formula, space group, system, functional, remark, result
BaI2O6, C2/c, "substitutional S on the O site (site 3 of 3), 1 in 24", r2SCAN+D4, doubtful: it relaxed to a cell whose proportions differ from the given one's by over 8%, substitution energy 2.67 eV
Pb3CdSeTe3 (010) surface, Amm2, 22.0 Å film, r2SCAN+rVV10, -, valence band maximum below the vacuum level 4.77 eV
Ga6P3As2Sb, Pmm2, "neutral P vacancy (site 3 of 3), 24-atom cell", hybrid DFT (HSE06), -, calculated energy gap between occupied and unoccupied states 0.000 eV
ScZr4TiSi4, P4/m, "substitutional Ga on the Si site, 1 in 16", DFT (PBEsol), -, electronic density of states near the Fermi level (within about 0.4 eV) 0.841 states/eV per atom